1. MgGeP2 in I-42d, Ag substituting for Mg, 6.25% Ag: DD-r2SCANH computed largest energy gap near the Fermi level 1.405 eV, maximum local spin moment 0.123 Bohr magnetons [experimental value: undoped MgGeP2 (sphalerite, F-43m): band gap 2.0 eV]
2. Te2 V1 Zr6 in P-62m, bromine substituting for tellurium (Br_Te), with 16.7% bromine: DFT-LDA near-Fermi-level density of states (DOS, window half-width ≈ 0.4 eV) 0.876 states/eV per atom
3. C3 Nb4 Ta2 in Cm, neutral niobium vacancy defect (Vac_Nb) (site 3 of 4), calculated in a cell of 27 atoms: r2SCAN meta-GGA average outward displacement of the defect's nearest neighbors 0.097 Å, max. displacement of host atoms 0.101 Å
4. Ag5 Al2 in R-3m, (0001) surface, 15.8 Å thick: optB88-vdW (remark: doubtful: it includes the strain energy of another functional's geometry) surface energy σ 1.0 J/m^2
5. Ni6InSb in P4/mmm, neutral Sb-on-Ni antisite (next to 8 Ni and 4 Sb), 32-atom cell: OFR2 (remark: doubtful: the average over energy may be far from the value at the Fermi level itself, and can even change the other way) near-Fermi-level density of states (DOS, window half-width ≈ 0.4 eV) 0.669 states/eV per atom
6. S3 Se2 Zn5 in C2: optB88-vdW (remark: doubtful: it includes the strain energy of another functional's geometry) ΔE_f -0.8 eV atom⁻¹
7. AlGaP2Te4Se4 in P1: HSE06 hybrid DFT mean Ga–neighbor distance (4 nearest neighbors) 2.540 Å
8. Pd4Hg3 in Immm: HSE06 hybrid DFT near-Fermi-level density of states (DOS, window half-width ≈ 0.4 eV) 0.264 states/eV per atom
9. B1 Pd3 in Pnma, silver substituting for palladium (Ag_Pd) (13-fold site), 1/24 substitution: vdW-DF2 near-Fermi-level density of states (DOS, window half-width ≈ 0.4 eV) 0.376 states/eV per atom
10. Ag2ZnSnS4 in I-4, Ge substituting for Sn, 1 in 4: ωB97X computed largest energy gap near the Fermi level 6.296 eV, computed HOMO-LUMO gap 6.296 eV
11. Mg2SeI2 in P-3m1, sheet, 3 layers: optB86b-vdW computed E_gap 2.5 eV
12. Hg1 S3 Zn2 in P3m1: HSE06 hybrid DFT ΔE_f -0.7 eV atom⁻¹